DFT results

Calculations on InLi6Sn (P-6m2) (at the lattice parameters of Mg6InSn) with r²SCAN yield a room-temperature resistivity of 57.5 micro-ohm cm.
Calculations on O8Ru3Ti (Immm) with PET-OMat-S (machine-learned potential) yield an atomic volume of 10.8 Å³ per atom.